Calculated properties

WTa2Ru5 [#42]
functional: GGA-PBEsol
bulk modulus B: 292 GPa

CrFe2Pd8 [#12]
functional: HISS
remark: not the ground state
density of states within about 0.4 eV of the Fermi energy: 0.263 states/eV per atom
spin polarization P close to the Fermi level: -16.75 %
highest spin magnetic moment among all atomic sites: 3.652 μB

BeCdSe2 [#31]
functional: r²SCAN+SOC
remark: doubtful
directionally averaged hole effective mass (harmonic mean): 0.415 m_0

NiAl2O4 (nickel aluminate) [#141], lead atom occupying an aluminum lattice site, sublattice concentration 1/8
functional: GGA-PBEsol
substitution energy: 7.07 eV